Calculated properties

## amorphous InGaZnO4 of low density (5.24 g/cm³), O atom (neighbours Zn at 1.98 Å (which has 4 O), In at 2.09 Å (4 O), In at 2.10 Å (5 O); 3.52 Å from the defect) at an O vacancy holding one H (charge 0; as H on metal; the missing O was bonded to 1 In, 1 Ga and 1 Zn; nearest metals Zn at 1.9 Å, In at 2.3 Å, Ga at 3.2 Å, In at 3.7 Å and In at 3.8 Å)
HSE06 on r2SCAN geometries results
remark: not checked against measurements; a learned potential made the glass; it may ionize in a larger cell; this form is never the stable one in HSE06
¹⁷O isotropic hyperfine coupling constant: -104 MHz
principal value of A(¹⁷O) with the smallest magnitude: -101 MHz
principal ¹⁷O HFCC (middle in magnitude): -102 MHz
largest-magnitude ¹⁷O A-tensor principal component: -110 MHz

## amorphous InGaZnO_x (In/Ga/Zn molar ratio 1/1/4), O atom (neighbours Zn at 1.89 Å (which has 3 O), Zn at 1.99 Å (4 O), In at 2.22 Å (4 O), In at 2.35 Å (6 O); 2.11 Å from the defect) at an O vacancy holding one H (charge 0; as H on metal; the missing O was bonded to 2 In and 2 Zn; nearest metals In at 1.9 Å, In at 2.2 Å, Zn at 2.3 Å, Zn at 2.5 Å and In at 3.5 Å)
r²SCAN results
remark: not checked against measurements; a learned potential made the glass; it may ionize in a larger cell; this form is never the stable one in HSE06
¹⁷O isotropic hyperfine coupling constant: -40.7 MHz
principal value of A(¹⁷O) with the smallest magnitude: -28.7 MHz
principal ¹⁷O HFCC (middle in magnitude): -28.8 MHz
largest-magnitude ¹⁷O A-tensor principal component: -64.6 MHz

## amorphous Ga-Zn oxide (Ga:Zn = 1:2), O atom (neighbours Ga at 1.87 Å (which has 4 O), Ga at 1.95 Å (6 O), Zn at 2.06 Å (4 O), Zn at 2.08 Å (4 O); 3.28 Å from the defect) at an O vacancy (charge +1; the missing O was bonded to 2 Ga and 1 Zn; nearest metals Zn at 1.8 Å, Ga at 1.9 Å, Ga at 2.3 Å, Zn at 2.8 Å and Ga at 3.4 Å)
r²SCAN results
remark: not checked against measurements; a learned potential made the glass; it may ionize in a larger cell; this form is never the stable one in HSE06
¹⁷O isotropic hyperfine coupling constant: -38.6 MHz
principal value of A(¹⁷O) with the smallest magnitude: -32.0 MHz
principal ¹⁷O HFCC (middle in magnitude): -32.2 MHz
largest-magnitude ¹⁷O A-tensor principal component: -51.6 MHz

## amorphous InGaZnO_x (In/Ga/Zn molar ratio 1/1/2), O atom (neighbours Zn at 1.93 Å (which has 4 O), In at 2.09 Å (6 O), In at 2.22 Å (6 O); 3.24 Å from the defect) at an O vacancy (charge +1; the missing O was bonded to 1 In and 2 Zn; nearest metals Zn at 1.9 Å, In at 2.0 Å, Zn at 2.4 Å, Zn at 2.8 Å and In at 3.4 Å)
LAK on r2SCAN geometries results
remark: not checked against measurements; a learned potential made the glass; this form is never the stable one in HSE06
¹⁷O isotropic hyperfine coupling constant: -43.2 MHz
principal value of A(¹⁷O) with the smallest magnitude: -32.5 MHz
principal ¹⁷O HFCC (middle in magnitude): -32.7 MHz
largest-magnitude ¹⁷O A-tensor principal component: -64.5 MHz

## amorphous form of Ga2O3, O atom (neighbours Ga at 1.82 Å (which has 4 O), Ga at 1.86 Å (5 O), Ga at 2.29 Å (5 O); 2.46 Å from the defect) at an O vacancy (charge +1; the missing O was bonded to 3 Ga; nearest metals Ga at 1.7 Å, Ga at 2.0 Å, Ga at 2.8 Å, Ga at 3.1 Å and Ga at 3.4 Å)
HSE06 on r2SCAN geometries results
remark: not checked against measurements; a learned potential made the glass; it may ionize in a larger cell; this form is never the stable one in HSE06
¹⁷O isotropic hyperfine coupling constant: -75.0 MHz
principal value of A(¹⁷O) with the smallest magnitude: -67.2 MHz
principal ¹⁷O HFCC (middle in magnitude): -67.4 MHz
largest-magnitude ¹⁷O A-tensor principal component: -90.3 MHz

## amorphous In-Zn oxide (In:Zn = 1:1), O atom (neighbours Zn at 1.98 Å (which has 4 O), Zn at 2.02 Å (3 O), Zn at 2.02 Å (4 O), In at 2.17 Å (6 O); 2.92 Å from the defect) at an O vacancy (charge +1; the missing O was bonded to 1 In and 2 Zn; nearest metals Zn at 1.7 Å, Zn at 2.0 Å, In at 2.4 Å, In at 3.4 Å and Zn at 3.6 Å)
HSE06 on r2SCAN geometries results
remark: not checked against measurements; a learned potential made the glass; the structure isn't a minimum in HSE06; it may ionize in a larger cell; this form is never the stable one in HSE06
¹⁷O isotropic hyperfine coupling constant: -30.3 MHz
principal value of A(¹⁷O) with the smallest magnitude: -24.8 MHz
principal ¹⁷O HFCC (middle in magnitude): -25.1 MHz
largest-magnitude ¹⁷O A-tensor principal component: -41.0 MHz

## amorphous InGaZnO_x (In/Ga/Zn molar ratio 1/3/6), O atom (neighbours Ga at 1.81 Å (which has 4 O), Ga at 1.85 Å (3 O), Zn at 2.00 Å (4 O); 2.78 Å from the defect) at an O vacancy (charge +1; the missing O was bonded to 1 In, 2 Ga and 1 Zn; nearest metals Ga at 1.7 Å, Zn at 2.2 Å, In at 2.6 Å, Ga at 2.8 Å and Ga at 3.1 Å)
LAK on r2SCAN geometries results
remark: not checked against measurements; a learned potential made the glass; this form is never the stable one in HSE06
¹⁷O isotropic hyperfine coupling constant: -35.8 MHz
principal value of A(¹⁷O) with the smallest magnitude: -26.6 MHz
principal ¹⁷O HFCC (middle in magnitude): -26.9 MHz
largest-magnitude ¹⁷O A-tensor principal component: -54.0 MHz

## amorphous InGaZnO_x (In/Ga/Zn molar ratio 1/3/2), O atom (neighbours Ga at 1.86 Å (which has 5 O), Ga at 1.89 Å (4 O), Zn at 2.02 Å (4 O); 2.46 Å from the defect) at interstitial H (charge 0; as H on metal; nearest metals Zn at 1.8 Å, Ga at 2.4 Å, Ga at 2.6 Å, Ga at 3.1 Å and Ga at 3.3 Å)
r²SCAN results
remark: a learned potential made the glass; this form is never the stable one in HSE06
¹⁷O isotropic hyperfine coupling constant: -30.2 MHz
principal value of A(¹⁷O) with the smallest magnitude: -20.6 MHz
principal ¹⁷O HFCC (middle in magnitude): -20.6 MHz
largest-magnitude ¹⁷O A-tensor principal component: -49.4 MHz